Computed values

| Formula | Space group | Case | Theory | Remark | Result |
|---|---|---|---|---|---|
| SiO₂ (amorphous, ordinary density, from bond switching) | - | reaction Si-O + NH3 → Si-NH2 + H-O of one molecule with one Si-O bond, at one 1.63 Å bond picked for a low transition state, with the attacked Si bonded to 4 O, and the leaving O to 2 Si at an angle of 131° to the bond | PBE0-D3(BJ) on r2SCAN+rVV10 geometries | not checked against measurements; the glass is a bond-switching model | reactant complex energy with respect to the isolated molecule and the empty glass -0.53 eV |
| MeOH adsorbed on bare bixbyite Y2O3(111) | - | coverage 0.52 per nm², intact | r2SCAN+rVV10 | at best metastable, as a reacted form is lower in r2SCAN+rVV10 | net QTAIM charge of the adsorbate -0.05 e; change in vacuum level on adsorption -0.12 eV |
| 1L-Ga₂Se₃ (α-In₂Se₃ type) | - | at -2% biaxial strain, in a form with sixfold metals and the middle anion centred (AbCaB), on the polar form's lattice | r2SCAN | not checked against measurements | total-energy difference E − E(polar) 427.48 meV per 5-atom cell |
| the reaction NbCp(CO)4* → Nb(CO)4* + (Cp)* on Si-terminated NbSi2(10-12) | - | - | rev-vdW-DF2 | this method puts whole depositions too far uphill; the surface itself rearranges | ΔrE for separately adsorbed species -0.61 eV |
| Hf(NMe2)4 adsorbed on hydroxylated β-Ga2O3(010), with 5.8 terminal OH and 5.8 bridging OH per nm² | - | coverage 0.73 per nm², intact | HSE06-D3//r2SCAN+rVV10 | not checked against measurements; at best metastable, as a reacted form is lower in r2SCAN+rVV10 | adsorption energy (negative if bound) -1.69 eV |
| the reaction HCOOH* → HCOO* + H* on Ir(111) precovered with 11.6 F per nm² | - | 1.03 nm² cell | optB88-vdW//rev-vdW-DF2 | the same calculation in rev-vdW-DF2 missed its lab check on clean surfaces' barriers; the barrier may be too high, as the path starts above the reactants' lowest state; any barrier to entering the layer is left out | ETS relative to the gas-phase reactant -0.73 eV |
| alpha-alumina | R-3c, No. 167 | Vac_Al defect, net spin 2 μB at charge +1 and 3 μB at charge 0, in a metastable form at charge +1 | HSE06 | may be a broken-symmetry spin state; the spin is unsure | configuration coordinate displacement ΔQ for the +1/0 transition 1.54 amu^½ Å; maximum atomic displacement between charge states +1 and 0 0.15 Å |
| transition structure for gas-phase silyl-group transfer between SiH₂Cl₂ and Si₂Cl₆ to form SiHCl₂SiCl₃ and SiHCl₃ | - | singlet path | ωB97X-D3(BJ) | - | magnitude of the imaginary wavenumber 206 cm^-1; additional inter-reactant Si–Si bond distance 2.60 Å; Si–Si Mayer bond order (additional bond between the reactants) 0.37; Σq_Hirshfeld (atoms of reactant 1) 0.06 e |
| the gas-phase dissociative electron attachment e⁻ + SiF(NH3) → Si(NH3)⁻ (as loosely held pieces) + F | - | - | ωB97M-V//ωB97X-D3(BJ) | not checked against measurements | 0 K thermochemical limit for the reaction 5.40 eV |
| N-for-O substitution in amorphous In-Zn oxide with 1 In to every 2 Zn | - | at an O site originally bonded to Zn at 1.95 Å, Zn at 2.03 Å, In at 2.12 Å, In at 2.51 Å | r2SCAN | a learned potential made the glass; not checked against measurements, and a related check on crystals missed; a single hole may be bound too weakly; one site in one model; includes a lasting rearrangement of the glass | effective two-electron correlation energy (U_eff) 0.20 eV |
| loss of Br⁻ from BrNO on gas-phase electron attachment to leave neutral NO | - | - | ωB97M-V//ωB97X-D3(BJ) | not checked against measurements | 0 K thermochemical limit for the reaction -2.25 eV |
| single Au atom on freestanding graphene containing a C monovacancy at 4% biaxial tension | - | - | rev-vdW-DF2 on r2SCAN+rVV10 geometries | not checked against measurements; leaving the opening costs more | through-plane migration barrier across the sheet from the landing site 1.35 eV |
| wurtzite ZnO with Li on 16.7% of the cation sites and Al on 16.7% of the cation sites | - | stress-free, one quasi-random Zn32Li8Al8O48 cell | LDA | the same calculation in r2SCAN+rVV10 missed its lab check | high-frequency dielectric constant perpendicular to the c axis 4.08; extraordinary component of the high-frequency dielectric tensor, E ∥ c 4.19 |
| one Ti atom filling a single Ni vacancy 1.7 Å beneath the Ni/Si-terminated (111) facet of NiSi | - | axes b < a < c | rev-vdW-DF2 | this method missed its lab check on pure metals | formation energy of substitutional Ti on the Ni site, referenced to solid Ti and ferromagnetic solid Ni 0.87 eV; impurity segregation energy, E(this site) − E(same site type 4.0 Å deep) -0.25 eV |
| otherwise H-terminated Si(001)-(2×1) | - | reaction SiH3Cl(g) → SiH2Cl* + H* (dissociative adsorption) at the two atoms of one dimer (bare Si and bare Si), 2.36 nm² cell | HSE06-D3(BJ)//r2SCAN+rVV10 with a ωB97M-V cluster correction | r2SCAN+rVV10 missed its lab check on barriers | forward reaction barrier from the adsorbed state 0.13 eV; apparent activation energy (TS relative to the separated reactants) -0.33 eV; barrier for the reverse reaction 2.16 eV |
| Co/Si-terminated CoSi₂(110) with adsorbed PH₃ | - | - | rev-vdW-DF2 | - | ΔZPE_ads 0.1 eV; net atoms-in-molecules (AIM) charge of the adsorbate 0.13 e; ΔΦ upon adsorption (1 adsorbate per 1.21 nm²) -0.46 eV; top harmonic vibrational frequency of the adsorbed species 2328 cm^-1 |